First-principles data

HSE06@PBE run on Bi2Sb2STe5 in Cm, #8 finished: theoretical smallest direct gap = 0.304 eV